DFT results

BaZrO3 (Pm-3m), on the lattice of BaNpO3 / DFT-PBEsol / average nearest-neighbor distance ⟨d_NN⟩: 2.364 Å / avg. NN distance at the Zr site (6 neighbors): 2.183 Å
Ba2AlSnAs (P2_1/m), on the lattice of Ba2GaSnAs / DFT (r2SCAN) / average nearest-neighbor distance ⟨d_NN⟩: 2.772 Å / average distance from the Al site to its first coordination shell: 2.370 Å
Cd3Zn2Se2Te3 (R3m), +4.5% shear strain between [1-100] and [0001] / DFT (r2SCAN) / average nearest-neighbor distance ⟨d_NN⟩: 2.628 Å / minimum first-shell distance around Zn: 2.452 Å / largest Zn–ligand distance in the first coordination shell: 2.688 Å
KScC2O6 (R-3), on the lattice of KTlC2O6 / DFT (r2SCAN) / average nearest-neighbor distance ⟨d_NN⟩: 1.533 Å / avg. NN distance at the Sc site (6 neighbors): 2.115 Å